Calculated properties

| Formula | Symmetry | System | Method | Remark | Result |
|---|---|---|---|---|---|
| gas-phase reaction [La(nPr)3]2 → 2 La(nPr)3 | - | - | a collision-limit estimate on ωB97M(2)//PBE0-D3(BJ) | not checked against measurements | log10 of an upper bound on the high-pressure rate constant in s⁻¹ (200 °C) -2.3; log10 of an upper bound on the high-pressure rate constant in s⁻¹ (300 °C) 1.5; log10 of an upper bound on the high-pressure rate constant in s⁻¹ (400 °C) 4.1 |
| gas-phase reaction cyclo[C(CH3)CH2CH2CH2CH2CH] → cyclo[C(CH3)CHCH2CH2CHCH] + H2 | - | - | ωB97M-V//PBE0-D3(BJ) | this method missed its lab check on main-group barriers | activation enthalpy at 298 K (one step) 265.2 kJ/mol |
| the gas-phase dissociative ionization e⁻ + SbMe2(NHMe) → SbMe2 + NHMe⁺ (rearranged) + 2 e⁻ | - | - | ωB97M-V//ωB97X-D3(BJ) | not checked against measurements | thermochemical threshold energy at 0 K 8.42 eV |
| ordered Sc₀.₁₂₅Al₀.₈₇₅N | Cm | iron substitutional on scandium, chemically ordered alloy | DFT-r2SCAN | - | distance from the Fe atom to its nearest neighbour, N (charge +3) 1.78 Å; displacement of the Fe atom from the lattice site (charge +3) 0.04 Å; distance from the Fe atom to its nearest neighbour, N (charge -1) 2.01 Å; displacement of the Fe atom from the lattice site (charge -1) 0.07 Å |
| gaseous Ag(EtCp) | - | - | PBE0-D3(BJ) | - | shortest Ag-C distance (centre to ligand) 2.157 Å; longest Ag-C distance (centre to ligand) 3.501 Å; intrinsic atomic orbital charge on the central Ag 0.48 e; Bader charge on the central Ag 0.34 e |
| elementary step Ti(CH₃)Cl₃* + * → Ti(CH₃)Cl₂* + Cl* on C54-TiSi₂(111) with Si termination | - | - | harmonic transition-state theory on RPBE//rev-vdW-DF2 | - | log10 of the forward rate constant in s⁻¹ (200 °C) 3.6; log10 of the forward rate constant in s⁻¹ (300 °C) 5.2; log10 of the forward rate constant in s⁻¹ (400 °C) 6.4; log10 of the reaction probability per collision from the gas (300 °C) -14.1 |
| Cu | Fm3̄m | La substituting for Cu at the (111) coherent twin boundary | PBEsol on r2SCAN geometries | not checked against measurements | segregation energy (on the site nearest the fault plane, negative if bound) -0.050 eV; segregation energy (on the lowest site near the fault, negative if bound) -0.059 eV |
| coherently strained Fe on Au(100) | - | - | DFT-PBEsol | the same calculation in r2SCAN+rVV10 missed its lab check on wetting | energy per atom to add monolayer 1 from the unstrained bulk metal (negative if it wets) 1.19 eV; energy per atom to add monolayer 2 from the unstrained bulk metal -0.06 eV; energy per atom to add monolayer 3 from the unstrained bulk metal 0.03 eV; change in surface energy from the first monolayer, against the bulk metal 2.29 J/m²; binding energy per atom of the first monolayer against free atoms (positive if bound) 4.47 eV; energy per atom to bury the first monolayer under the substrate's top layer -0.90 eV |